Calculated properties

- rhombohedral lutetium scandium tantalum oxide (Lu<sub>3</sub>Sc<sub>3</sub>TaO<sub>12</sub>) in R3: HSE03 energy of mixing from Sc6TaO12 and Lu6TaO12 in the R-3 structure 13.32 meV/atom